| crystal | space group | case | method | density of electronic states g(E) within roughly 0.4 eV on either side of the Fermi level [states/eV per atom] |
|---|---|---|---|---|
| CoNiSi$_{4}$ | R-3m | substitutional platinum impurity at the nickel site (PtNi), 1/4 substitution | PBE | 0.204 |